{"compound": "single Ir atom adsorbed on Si(111) with a monolayer of F (one atop each top-layer Si atom)", "method": "GGA-PBEsol", "remark": "the same calculation in r2SCAN+rVV10 missed its lab check on barriers; it lies within the top layers, so is no ordinary adatom; an idealized termination", "Ea for hopping along the fast-diffusion direction [eV]": 2.228}
{"compound": "6-atom Ir nucleus on a Rh(111) substrate", "system": "lowest form found, unreacted with the surface", "method": "RPBE", "remark": "the same calculation in r2SCAN+rVV10 missed its lab check; a larger cell may hold a lower, longer shape", "Eb/n relative to isolated adatoms (positive = attractive) [eV]": 1.08, "detachment energy of one atom to an isolated adatom [eV]": 1.79, "energy per metal atom referenced to the bulk phase of the metal [eV]": 1.01, "average binding energy per atom of the supported cluster, free-atom reference (positive = bound) [eV]": 5.52, "energy cost of dividing into two surface-bound clusters with 4 and 2 atoms [eV]": 2.38, "energy cost of dividing into two surface-bound clusters with 3 and 3 atoms [eV]": 2.16}